First-principles data

HfW$_2$VC$_4$ in P4/mmm
functional: DFT (LDA)
remark: doubtful: it includes the strain energy of another functional's geometry
formation energy: -0.28 eV/atom

RhVO4 in I41md
functional: DFT-PBEsol
formation energy: -1.71 eV/atom

Ir$_2$Zn$_3$ in R-3m
functional: hybrid DFT (HSE06)
formation energy: -0.10 eV/atom

LaAu$_2$In$_2$ in I4/mmm
functional: hybrid DFT (HSE06)
remark: doubtful: it includes the strain energy of another functional's geometry
formation energy: -0.67 eV/atom